- BiAg3Se4 (space group Pmn2_1, no. 31), neutral silver monovacancy (site 1 of 2), 32-site supercell: DFT-r2SCAN mean outward shift of the defect site's first shell of neighbours -0.331 Å, largest shift of a host atom 1.030 Å
- Al3GaInP5 (space group P1, no. 1), substitutional germanium impurity at the aluminum site (site 2 of 3), sublattice concentration 1/12: optB88-vdW computed widest gap near the Fermi level 1.366 eV, computed gap between filled and empty levels 0.000 eV
- GaIrSrO6 (space group P312, no. 149): DFT-PBEsol elastic constant C33 104.5 GPa, elastic constant C44 39.25 GPa, Poisson's ratio (Hill average) 0.324, longitudinal speed of sound in a polycrystal 4.968 km/s, transverse speed of sound in a polycrystal 2.535 km/s, elastic Debye temperature 354.6 K
- Al2Au2Y (space group I4/mmm, no. 139), neutral interstitial oxygen atom, 25-atom supercell, referenced to the pure elements: SCAN+rVV10 (remark: doubtful: it includes the strain energy of another functional's geometry) formation energy -2.65 eV
- La2AgP2O (space group C2/m), (110) surface, 4.0 Å film: DFT-PBEsol computed band gap 0.58 eV
- IrNiCu2Al4 (space group Cmm2), Ag substituting for Ir, 1 in 4: DFT-r2SCAN substitution energy 2.92 eV
- Y3Mg2 (space group P4/mmm, no. 123), neutral yttrium self-interstitial, 40-site supercell: DFT-HSE06 density of states within about 0.4 eV of the Fermi level 0.923 states/eV per atom
- (010) ZnCuBa2 surface (space group Amm2, no. 38), film 14.0 angstroms in thickness: DFT-HSE06 (remark: doubtful: it includes the strain energy of another functional's geometry) surface energy 0.43 J/m2
- CrSc2H6 (space group Fm-3m, no. 225), substitutional vanadium impurity at the chromium site, sublattice concentration 1/4: DFT-r2SCAN (remark: doubtful) largest spin moment on one atom 0.629 μB
- CoNa6Se4 (space group P6_3mc, no. 186), neutral selenium monovacancy (7-fold site), 44-site supercell: r2SCAN+rVV10 (remark: doubtful) net spin moment of the cell 11.95 μB
- ScLiNaSbS4 (space group P2/m, no. 10): DFT-r2SCAN bulk modulus 53 GPa
- Pt8Cu (space group I4/mmm): SevenNet-l3i5 (machine-learned potential) shear modulus (Hill average) 58.86 GPa, Young's modulus (Hill average) 161.8 GPa, elastic constant C11 317.4 GPa, elastic constant C12 142.1 GPa, elastic constant C13 190.4 GPa, elastic constant C33 260.2 GPa
- (110) Al3CuNiCo surface (space group P4mm, no. 99), film 8.1 angstroms in thickness: SOGGA net magnetic moment 0.03 μB/atom
- (110) RuMo2Ti2 surface (space group I4/mmm, no. 139), film 4.4 angstroms in thickness: DFT-r2SCAN work function 4.41 eV
- AgNaC2N2 (space group R-3m, no. 166), substitutional mercury impurity at the silver site, sublattice concentration 1/4: r2SCAN+D3(BJ) (remark: doubtful: the moment doesn't fit the electron count, so bands are partly filled on this k-mesh) net spin moment of the cell 0.555 μB, largest spin moment on one atom 0.017 μB
- AlMoTa2N2 (space group P2_1/m, no. 11), neutral aluminum on the tantalum site (site 2 of 2), 24-site supercell: r2SCAN+SOC density of states within about 0.4 eV of the Fermi level 0.239 states/eV per atom
- Mg8Au3Sn2 (space group Cmmm): DFT-HSE06 computed band gap 0.00 eV
- (001) ZnNi8Ir2 surface (space group C2/m, no. 12), film 10.9 angstroms in thickness: DFT-PBEsol work function 4.92 eV
- (010) AlInS2 surface (space group Ima2, no. 46), film 13.5 angstroms in thickness: DFT (LDA) ionization energy 5.02 eV
- (100) ZnCd4SeTe4 surface (space group I-4m2, no. 119), film 9.0 angstroms in thickness: DFT-r2SCAN surface energy 0.28 J/m2
- BiOsBa2O6 (space group R-3, no. 148), substitutional chlorine impurity at the oxygen site, sublattice concentration 1/18: SevenNet-0 (machine-learned potential) (remark: not the ground state) substitution energy 1.23 eV
- CaZrSi2O7 (space group C2), B substituting for Si, 1 in 6: DFT-HSE06 lattice constant a 6.782 Å, lattice constant b 8.674 Å, lattice constant c 4.652 Å, mean distance from the doped site to its 4 nearest neighbours 1.484 Å, change in volume per atom -1.745 %
- Sc2Y3 (space group C2/c, no. 15): PET-MAD-S 1.6 (machine-learned potential) formation energy 0.04 eV/atom
- Y3SeS2 (space group P-3m1, no. 164), substitutional scandium impurity at the yttrium site (next to 6 S), sublattice concentration 1/12: DFT (LDA) density of states within about 0.4 eV of the Fermi level 0.460 states/eV per atom
- SnZnRh4Sc2 (space group R-3m, no. 166): r2SCAN+rVV10 volume 15.4 Å³/atom
- Ni2PTe2 (space group P6_3/mmc, no. 194), substitutional platinum impurity at the nickel site, sublattice concentration 1/12: r2SCAN+D3(BJ) lattice constant a 3.607 Å, lattice constant c 17.35 Å, mean distance from the doped site to its 7 nearest neighbours 2.557 Å, change in volume per atom 1.324 %
- InB4Sb5 (space group Cm, no. 8): DFT-r2SCAN lattice constant a 6.726 Å, lattice constant b 19.63 Å, lattice constant c 3.840 Å
- AlIn3N2As2 (space group Pm, no. 6), neutral arsenic on the indium site (site 2 of 6), 32-atom supercell, referenced to the pure elements: GAM (remark: doubtful: it includes the strain energy of another functional's geometry) formation energy 0.30 eV
- (001) CaLiSb surface (space group Pnma, no. 62), film 12.3 angstroms in thickness: DFT-PBEsol surface energy 0.79 J/m2
- (110) CuRhTi surface (space group I4mm, no. 107), film 6.7 angstroms in thickness: DFT-r2SCAN surface energy 1.94 J/m2
- Ni3Co4Ir (space group P3m1, no. 156): DFT-PBEsol formation energy 0.07 eV/atom
- K2HTiF7 (space group P2_1/m, no. 11), substitutional vanadium impurity at the titanium site, sublattice concentration 1/4: DFT-PBEsol substitution energy 2.95 eV